Computed values

With rMS-RPBEl, we obtain for Pt4AuNi5 (P4/mmm) (FM ordering) a DOS within ~0.4 eV of E_F of 1.099 states/eV per atom, a spin polarisation of the electronic states near the Fermi level of -45.62 % and a maximum spin magnetic moment on a single atom of 0.872 μ_B.
Calculations on Pd12In3Sn (P4/mmm) (lattice parameters set to Ag12In3Sn values) with HSEsol yield a DOS within ~0.4 eV of E_F of 0.514 states/eV per atom.
Calculations on Sr8Ir4CoPt3 (R3m) with DFT-LDA yield a DOS within ~0.4 eV of E_F of 0.734 states/eV per atom, a spin polarisation of the electronic states near the Fermi level of -19.40 % and a maximum spin magnetic moment on a single atom of 1.282 μ_B.
Calculations on FeZn2 (I4/mmm) (spins parallel) with DFT (r2SCAN) yield a DOS within ~0.4 eV of E_F of 0.373 states/eV per atom, a spin polarisation of the electronic states near the Fermi level of -29.31 % and a maximum spin magnetic moment on a single atom of 2.772 μ_B.